Simulation summary

Compound & Symmetry & Theory & Result \\
\hline
YZn3 & Pmmn, #59 & r²SCAN & single-crystal elastic constant C11 162 GPa; single-crystal elastic constant C12 40.6 GPa; single-crystal elastic constant C13 57.2 GPa; single-crystal elastic constant C22 112 GPa; single-crystal elastic constant C23 72.6 GPa; single-crystal elastic constant C33 110 GPa \\
LiAuCl4 & C2/c & r²SCAN & single-crystal elastic constant C11 18.1 GPa; single-crystal elastic constant C12 8.9 GPa; single-crystal elastic constant C13 4.2 GPa; single-crystal elastic constant C22 13.3 GPa; single-crystal elastic constant C23 9.3 GPa; single-crystal elastic constant C33 22.0 GPa \\
HfZrAs2Se2 & Imm2, #44 & r²SCAN & single-crystal elastic constant C11 166 GPa; single-crystal elastic constant C12 35.1 GPa; single-crystal elastic constant C13 64.7 GPa; single-crystal elastic constant C22 275 GPa; single-crystal elastic constant C23 52.6 GPa; single-crystal elastic constant C33 182 GPa \\
K2BeO2 & P21/c, #14 & r²SCAN & single-crystal elastic constant C44 22.1 GPa; single-crystal elastic constant C55 10.4 GPa; single-crystal elastic constant C66 13.4 GPa; single-crystal elastic constant C15 -2.9 GPa; single-crystal elastic constant C25 -6.7 GPa; single-crystal elastic constant C35 -3.1 GPa \\
YScW2C3 & Cm, #8 & r²SCAN & single-crystal elastic constant C11 307 GPa; single-crystal elastic constant C12 107 GPa; single-crystal elastic constant C13 151 GPa; single-crystal elastic constant C22 317 GPa; single-crystal elastic constant C23 71.5 GPa; single-crystal elastic constant C33 418 GPa \\
FeAsO2Cl & P21/m & r2SCAN+U & single-crystal elastic constant C44 33.4 GPa; single-crystal elastic constant C55 39.8 GPa; single-crystal elastic constant C66 17.9 GPa; single-crystal elastic constant C15 -6.2 GPa; single-crystal elastic constant C25 -19.7 GPa; single-crystal elastic constant C35 4.7 GPa \\
SrHf7O15 & P-1, #2 & r²SCAN & single-crystal elastic constant C11 197 GPa; single-crystal elastic constant C12 139 GPa; single-crystal elastic constant C13 107 GPa; single-crystal elastic constant C22 301 GPa; single-crystal elastic constant C23 97.8 GPa; single-crystal elastic constant C33 371 GPa \\
BiMgO3 & P21/c, #14 & r²SCAN & single-crystal elastic constant C44 57.0 GPa; single-crystal elastic constant C55 66.4 GPa; single-crystal elastic constant C66 63.2 GPa; single-crystal elastic constant C15 -17.4 GPa; single-crystal elastic constant C25 -12.8 GPa; single-crystal elastic constant C35 17.4 GPa \\
NiIrGa & P3m1 & r²SCAN & single-crystal elastic constant C11 365 GPa; single-crystal elastic constant C12 190 GPa; single-crystal elastic constant C13 147 GPa; single-crystal elastic constant C33 390 GPa; single-crystal elastic constant C44 48.0 GPa; single-crystal elastic constant C14 -53.0 GPa \\
CaYPtZn & Amm2, #38 & r²SCAN & single-crystal elastic constant C44 25.8 GPa; single-crystal elastic constant C55 30.0 GPa; single-crystal elastic constant C66 30.7 GPa \\
Sc2Fe2Ge2C & C2/m, #12 & r²SCAN & single-crystal elastic constant C11 225 GPa; single-crystal elastic constant C12 96.5 GPa; single-crystal elastic constant C13 49.5 GPa; single-crystal elastic constant C22 175 GPa; single-crystal elastic constant C23 106 GPa; single-crystal elastic constant C33 200 GPa \\
RePCl9 & P-1, #2 & r2SCAN+rVV10 & single-crystal elastic constant C45 1.0 GPa; single-crystal elastic constant C46 1.4 GPa; single-crystal elastic constant C56 0.1 GPa \\
MgAgAu2Zn & P21/m, #11 & r²SCAN & single-crystal elastic constant C11 130 GPa; single-crystal elastic constant C12 98.7 GPa; single-crystal elastic constant C13 77.9 GPa; single-crystal elastic constant C22 135 GPa; single-crystal elastic constant C23 75.4 GPa; single-crystal elastic constant C33 164 GPa \\
BaSr2Y2Cu2PtO10 & Cm, #8 & r²SCAN & single-crystal elastic constant C44 41.2 GPa; single-crystal elastic constant C55 59.2 GPa; single-crystal elastic constant C66 38.3 GPa; single-crystal elastic constant C15 -29.6 GPa; single-crystal elastic constant C25 4.4 GPa; single-crystal elastic constant C35 -3.7 GPa \\
Ca5Ge3O11 & P-1, #2 & r²SCAN & single-crystal elastic constant C24 -7.9 GPa; single-crystal elastic constant C25 7.4 GPa; single-crystal elastic constant C26 -3.9 GPa; single-crystal elastic constant C34 -10.9 GPa; single-crystal elastic constant C35 -9.8 GPa; single-crystal elastic constant C36 5.6 GPa \\
CaPd4Sn2 & I4/mcm & r²SCAN & single-crystal elastic constant C11 141 GPa; single-crystal elastic constant C12 92.6 GPa; single-crystal elastic constant C13 102 GPa; single-crystal elastic constant C33 169 GPa; single-crystal elastic constant C44 33.8 GPa; single-crystal elastic constant C66 11.2 GPa \\